Within DFT-HSE06, an interstitial O2 molecule in amorphous In-Zn oxide (In:Zn = 1:2) (at a site beside a void where it rests at charge 0 as a triplet O2 molecule, with O bonded to Zn at 2.17 Å, Zn at 2.43 Å, and O bonded to no metal) (remark: a learned potential made the glass; not checked against measurements, and a related check on crystals missed; one site in one model) is found to have an effective correlation energy U of 0.88 eV.
nitrogen substituting for oxygen in amorphous InGaZnO4 with a low density of 5.53 g/cm³ (site average) was studied in HSE06 (relaxed in HSE06) (remark: a learned potential made the glass; not checked against measurements, and a related check on crystals missed), where its effective correlation energy U equals -0.06 eV.
Within DFT-HSE06, interstitial H near the interface of nitrided SiO2 on the polar faces of 4H-SiC (4.9 Å into the 4H-SiC from interface 1, the Si face, (0001), of 4H-SiC against nitrided SiO2, bonded to 1 C + 1 Si at charge +1, bonded to 2 Si at charge -1) (remark: one site in one model; its depth differs with its charge; this method missed its lab check) is found to have an effective correlation energy U (charge 0) of -1.59 eV.
interstitial O in amorphous Ga-Zn oxide (Ga:Zn = 2:1) (at a site where it rests at charge 0 as a peroxide ion, with O bonded to Ga at 1.89 Å, Ga at 2.00 Å, Zn at 2.45 Å, and O bonded to Zn at 1.97 Å, Ga at 2.07 Å) was studied in DD-PBE0 (remark: a learned potential made the glass; not checked against measurements, and a related check on crystals missed; a single hole may be bound too weakly; one site in one model), where its effective correlation energy U equals -1.09 eV.
Within HISS, hydrogen interstitial near the heterointerface of an amorphous Al2O3 film on amorphous In3GaZn2O8 (depth of 2.8 Å in amorphous In3GaZn2O8 from interface 1, 1 O neighbor(s) in charge state +1, 1 In and 1 Zn neighbor(s) in charge state -1) (remark: one site in one model; its depth differs with its charge; the same calculation in HSE06 missed its lab check) is found to have an effective correlation energy U (charge 0) of -3.78 eV.
a peroxo defect of charge +2 arising from hole self-trapping in noncrystalline In-Ga oxide (In:Ga molar ratio 3:1) (within a few Å of a VBM O site, initial bond lengths: O–Ga 2.03 Å, O–In 2.08 and 2.08 Å) was studied in HISS (remark: a learned potential made the glass; not checked against measurements, and a related check on crystals missed; a single hole may be bound too weakly; one site in one model), where its effective correlation energy U equals -0.70 eV.
an interstitial O2 molecule in amorphous In-Ga oxide (In:Ga = 1:2) (at a site beside a void where it rests at charge 0 as a triplet O2 molecule, with O bonded to no metal, and O bonded to no metal) was studied in DD-PBE0 (remark: a learned potential made the glass; not checked against measurements, and a related check on crystals missed; one site in one model; includes a lasting rearrangement of the glass), where its effective correlation energy U equals -0.10 eV.
Within DFT-r2SCAN, interstitial hydrogen close to the interface of m-HfO2(001) with amorphous SiO2 (depth of 0.5 Å in amorphous SiO2 from interface 1, 1 O neighbor(s) in charge state +1, 2 Hf neighbor(s) in charge state -1) (remark: one site in one model; the H stays a proton, with its electrons on the stack's own atoms; its depth differs with its charge; the same calculation in HSE06 missed its lab check) is found to have an effective correlation energy U (charge 0) of -3.43 eV.
oxygen interstitial (O_i) in a-In-Ga-Zn-O with In:Ga:Zn = 2:1:1 (at a site where it rests at charge 0 as a peroxide ion, with O bonded to In at 2.25 Å, In at 2.38 Å, In at 2.43 Å, and O bonded to In at 2.27 Å, Ga at 2.34 Å, In at 2.47 Å) was studied in DD-PBE0 (remark: a learned potential made the glass; not checked against measurements, and a related check on crystals missed; a single hole may be bound too weakly; one site in one model; includes a lasting rearrangement of the glass), where its effective correlation energy U equals -0.48 eV.
Within DFT-HSE06, a Si vacancy (V_Si) near the interface of a coherent Si0.75Ge0.25 film on Si(001) (Si0.75Ge0.25 side of interface 1, depth 2.1 Å, 4 Si first neighbours) (remark: one site in one model; a nearby site is lower; a lower state of another sort isn't counted; this method missed its lab check) is found to have an effective correlation energy U (charge +1) of 0.03 eV, an effective correlation energy U (charge 0) of 0.75 eV and an effective correlation energy U (charge -1) of 0.09 eV.